Simulation summary

In3Al2P5 in Cm, #8 by GFN1-xTB (tight binding) → cell volume per atom 24.3 Å³ per atom
Zr2Ge(101) surface in I4/mcm, #140, 10.4 Å film by r2SCAN → surface formation energy 1.94 J/m2
TlAsSe3 in P2_1, #4 by BEEF-vdW → average electron effective mass 0.25 m0
Y3IrO7 in C222_1, #20 by r2SCAN (remark: not the ground state; doubtful: it includes the strain energy of another functional's geometry) → formation enthalpy -2.98 eV/atom